DFT results

Crystal; System; Theory; Shortest bond from adsorbate B to surface Rh [Å]; Shortest bond from adsorbate H to surface Rh [Å]; Largest change in B-H bond length on adsorption [Å]
BH3 on clean Rh(111); coverage 1.01 × 10¹⁴ cm⁻², molecular state; r²SCAN+rVV10; 2.08; 1.78; 0.136